Simulation summary

4H-SiC [P63mc], interstitial H next to interstitial N, 4H polytype, charge 0, Cs symmetry, local vibrational mode: the 6th highest of 8
functional: r²SCAN
remark: may lie within the host's longitudinal optical band
share of the mode's kinetic energy (on a C 1.09 Å from the defect's H): 0.56
share of the mode's kinetic energy (on the defect's H): 0.17
share of the mode's kinetic energy (on a nearby Si, the higher in share of 2 such): 0.10
share of the mode's kinetic energy (on a nearby Si, the lower in share of 2 such): 0.10

m-HfO₂, carbon–vacancy defect pair (CO–VO), charge +4, at a 4-fold site of O and a 3-fold site of O, C1 symmetry, local vibrational mode: the only one
functional: r²SCAN
share of the mode's kinetic energy (on the defect's C): 0.76
share of the mode's kinetic energy (on an O 1.50 Å from the defect's C, the higher in share of 2 such): 0.11
share of the mode's kinetic energy (on an O 1.50 Å from the defect's C, the lower in share of 2 such): 0.11

Si, carbon–zinc defect pair (CSi–ZnSi), charge -2, C3v symmetry, local vibrational mode: the only one, 2-fold degenerate
functional: r²SCAN
share of the mode's kinetic energy (on the defect's C): 0.81
share of the mode's kinetic energy (on a Si 1.93 Å from the defect's C, the highest in share of 3 such): 0.06
share of the mode's kinetic energy (on a Si 1.93 Å from the defect's C, the 2nd highest in share of 3 such): 0.06
share of the mode's kinetic energy (on a Si 1.93 Å from the defect's C, the 3rd highest in share of 3 such): 0.06